First-principles data

monoclinic SnTiZr2S6Se2 [Cm, monoclinic] | DFT (LDA) (remark: doubtful: the cell and its end members may not have kept one structure) | ΔE_mix vs. P3m1 ZrTiS3Se and P3m1 ZrSnS3Se: 26.55 meV per atom